Simulation summary

Cu2Si in Fm-3m was studied in DFT (PBEsol), where its density of states within about 0.2 eV of the Fermi level equals 0.365 states/eV per atom, its mean Fermi velocity equals 10.67 10⁵ m/s, its shear modulus (Hill average) equals 36.23 GPa, its Young's modulus (Hill average) equals 99.68 GPa, its elastic constant C11 equals 165.9 GPa and its elastic constant C12 equals 117.4 GPa. ZrNbMoRu in F-43m was studied in DFT (PBEsol), where its density of states within about 0.2 eV of the Fermi level equals 0.781 states/eV per atom, its mean Fermi velocity equals 4.139 10⁵ m/s, its shear modulus (Hill average) equals 88.09 GPa, its Young's modulus (Hill average) equals 232.2 GPa, its elastic constant C11 equals 384.6 GPa and its elastic constant C12 equals 126.4 GPa. orthorhombic HfTaMo4 in Cmmm (constrained to the TiTaMo4 lattice) was studied in hybrid DFT (HSE06), where its density of states within about 0.2 eV of the Fermi level equals 0.407 states/eV per atom. hexagonal BaNiCu in P-6m2 was studied in DFT (r2SCAN), where its density of states within about 0.2 eV of the Fermi level equals 0.602 states/eV per atom, its mean Fermi velocity equals 4.056 10⁵ m/s, its Drude plasma energy (mean over directions) equals 3.651 eV, its Drude plasma energy (in the basal plane) equals 4.055 eV, its Drude plasma energy (along c) equals 2.668 eV and its resistivity times mean free path, ρλ (mean over directions) equals 17.57 10⁻¹⁶ Ω m². NiAs-type NbS in P63/mmc (+1.5% biaxial strain in the (10-10) plane) was studied in hybrid DFT (HSE06), where its density of states within about 0.2 eV of the Fermi level equals 0.562 states/eV per atom, its mean Fermi velocity equals 6.532 10⁵ m/s, its energy relative to the unstrained cell equals 7.177 meV/atom and its mean in-plane stress, positive in tension equals 5.120 GPa. cubic PdAg in Fd-3m was studied in DFT (PBEsol) (remark: doubtful), where its density of states within about 0.2 eV of the Fermi level equals 0.507 states/eV per atom. Within AM05, tetragonal Ta4TiW5 in P4/mmm is found to have a density of states within about 0.2 eV of the Fermi level of 0.919 states/eV per atom. Within DFT (r2SCAN), tetragonal SrNbIr2Al in I-4m2 is found to have a density of states within about 0.2 eV of the Fermi level of 0.912 states/eV per atom, a Drude plasma energy (mean over directions) of 3.190 eV, a Drude plasma energy (in the basal plane) of 3.251 eV, a Drude plasma energy (along c) of 3.063 eV, a resistivity times mean free path, ρλ (mean over directions) of 16.71 10⁻¹⁶ Ω m² and a resistivity times mean free path, ρλ (in the basal plane) of 16.40 10⁻¹⁶ Ω m². tetragonal YTi2Rh3 in P4/mmm was studied in hybrid DFT (HSE06), where its density of states within about 0.2 eV of the Fermi level equals 0.319 states/eV per atom, its shear modulus (Hill average) equals 65.22 GPa, its Young's modulus (Hill average) equals 173.1 GPa, its elastic constant C11 equals 271.0 GPa, its elastic constant C12 equals 113.3 GPa and its elastic constant C13 equals 101.7 GPa. Within DFT (r2SCAN), cubic SnPo in F-43m is found to have a density of states within about 0.2 eV of the Fermi level of 0.275 states/eV per atom and a mean Fermi velocity of 4.084 10⁵ m/s. trigonal MnNi3Ga2 in P-3m1 (biaxially strained by +1.5% in the (0001) plane) was studied in hybrid DFT (HSE06), where its density of states within about 0.2 eV of the Fermi level equals 0.371 states/eV per atom, its spin polarisation near the Fermi level equals -40.42 % and its largest spin moment on one atom equals 4.197 μB. orthorhombic Sc3SnTe2 in Immm was studied in WC, where its density of states within about 0.2 eV of the Fermi level equals 0.443 states/eV per atom. rhombohedral PtCu3 in R-3m (constrained to the PtNi3 lattice) was studied in hybrid DFT (HSE06), where its density of states within about 0.2 eV of the Fermi level equals 0.240 states/eV per atom and its mean Fermi velocity equals 11.73 10⁵ m/s. Within DFT (PBEsol), tetragonal CaMg2Al2 in I4/mmm is found to have a density of states within about 0.2 eV of the Fermi level of 0.469 states/eV per atom. Within WC, cubic ZrRuSe in F-43m is found to have a density of states within about 0.2 eV of the Fermi level of 0.153 states/eV per atom and a mean Fermi velocity of 2.519 10⁵ m/s. Within PBEsol+SOC, cubic MgY2Ag in Fm-3m is found to have a density of states within about 0.2 eV of the Fermi level of 1.204 states/eV per atom and a mean Fermi velocity of 2.439 10⁵ m/s. Within AM05, cubic TiPt2Al in Fm-3m is found to have a density of states within about 0.2 eV of the Fermi level of 0.836 states/eV per atom and a mean Fermi velocity of 3.948 10⁵ m/s. Within DFT (LDA), rhombohedral ordered ScSb0.5As0.5 in R-3m is found to have a density of states within about 0.2 eV of the Fermi level of 0.197 states/eV per atom and a mean Fermi velocity of 6.744 10⁵ m/s. half-Heusler ErPdBi was studied in DFT (r2SCAN), where its density of states within about 0.2 eV of the Fermi level equals 2.537 states/eV per atom, its mean Fermi velocity equals 0.430 10⁵ m/s, its spin polarisation near the Fermi level equals -95.89 % and its largest spin moment on one atom equals 2.817 μB. tetragonal HfRhAu2 in P4/mmm was studied in DFT (PBEsol), where its density of states within about 0.2 eV of the Fermi level equals 0.844 states/eV per atom, its mean Fermi velocity equals 2.683 10⁵ m/s, its shear modulus (Hill average) equals 52.29 GPa, its Young's modulus (Hill average) equals 144.3 GPa, its elastic constant C11 equals 269.3 GPa and its elastic constant C12 equals 155.5 GPa. Within mBEEF, cubic Ti3AlB in Pm-3m is found to have a density of states within about 0.2 eV of the Fermi level of 0.560 states/eV per atom. hexagonal BaZnSi in P6_3/mmc was studied in hybrid DFT (HSE06), where its density of states within about 0.2 eV of the Fermi level equals 0.132 states/eV per atom. Within optB86b-vdW, Mg2Hf4CN in P-3m1 is found to have a density of states within about 0.2 eV of the Fermi level of 0.584 states/eV per atom. Within SCAN+rVV10, orthorhombic Zr3TaC4 in Cmmm is found to have a density of states within about 0.2 eV of the Fermi level of 0.196 states/eV per atom. Within WC, tetragonal TiAl3 in P4/mmm is found to have a density of states within about 0.2 eV of the Fermi level of 0.775 states/eV per atom and a mean Fermi velocity of 3.856 10⁵ m/s. tetragonal Ag3Pt4Zn in I4/mmm was studied in DFT (PBEsol), where its density of states within about 0.2 eV of the Fermi level equals 0.481 states/eV per atom, its shear modulus (Hill average) equals 53.36 GPa, its Young's modulus (Hill average) equals 146.6 GPa, its elastic constant C11 equals 238.2 GPa, its elastic constant C12 equals 185.4 GPa and its elastic constant C13 equals 168.1 GPa. When VMn2Al (Fm-3m) is measured, the ordered moment is 1.5 μB (L21, for Mn, 298 K, neutron powder diffraction). cubic VMn2Al in Fm-3m was studied in BLYP (remark: doubtful), where its density of states within about 0.2 eV of the Fermi level equals 0.950 states/eV per atom, its mean Fermi velocity equals 1.859 10⁵ m/s, its spin polarisation near the Fermi level equals -72.17 % and its largest spin moment on one atom equals 1.773 μB. Within WC, hexagonal CePt5 in P6/mmm is found to have a density of states within about 0.2 eV of the Fermi level of 1.678 states/eV per atom, a spin polarisation near the Fermi level of 46.56 % and a largest spin moment on one atom of 0.416 μB. Within vdW-DF-cx, tetragonal Ti5MoCo4 in P4/mmm (biaxially strained by +0.75% in the (110) plane) is found to have a density of states within about 0.2 eV of the Fermi level of 1.062 states/eV per atom. orthorhombic Ba2Au4ZnGaIn2 in C222 (biaxially strained by +2% in the (001) plane) was studied in hybrid DFT (HSE06) (remark: doubtful), where its density of states within about 0.2 eV of the Fermi level equals 0.458 states/eV per atom. Within DFT (r2SCAN), Hf5Pd in P4/mmm is found to have a density of states within about 0.2 eV of the Fermi level of 0.983 states/eV per atom, a shear modulus (Hill average) of 50.57 GPa, a Young's modulus (Hill average) of 132.8 GPa, an elastic constant C11 of 203.4 GPa, an elastic constant C12 of 53.22 GPa and an elastic constant C13 of 102.4 GPa. cubic BS in Fm-3m was studied in rev-vdW-DF2, where its density of states within about 0.2 eV of the Fermi level equals 0.277 states/eV per atom, its mean Fermi velocity equals 13.01 10⁵ m/s and its energy relative to the R3m structure equals 1122 meV/atom.